compound & system & functional & remark & binding energy of the Co 2p3/2 photoemission line (zero at the Fermi level, calibrated using one measured line) [eV] \\
\hline
bare (0001)-oriented cobalt surface & surface Co atom (bonded to 9 Co, and to N of the adsorbate; level with the adsorbate-free surface's top heavy atom) beside intact adsorbed pyrrole, at a coverage of 1.19/nm² & r²SCAN ΔSCF on r²SCAN+rVV10 geometries & its lab check passed, but had no case like this; its calibration, in a metal, may not carry over; about the mean of a spin-split line & 778.39 \\